Calculated properties

We ran r2SCAN+rVV10 on Ba$_2$HgLi$_3$Sb$_4$ in P-4m2, no. 115 and found that its nearest-neighbour Li–Sb distance is 2.71 Å, its nearest-neighbour Hg–Sb distance is 2.91 Å and its nearest-neighbour Ba–Sb distance is 3.62 Å.